Within MACE-MPA-0 (machine-learned potential), PbSiGe2 (space group P3m1) is found to have a bulk modulus of 53 GPa.